Simulation summary

When SrAg6F8 [R-3] (+3% uniaxial strain along [1-100], other dimensions held) is calculated with DFT (r2SCAN), the ΔE vs. the undeformed cell is 3.065 meV per atom and the longitudinal stress in uniaxial tension (+) or compression (−) is 2.064 GPa.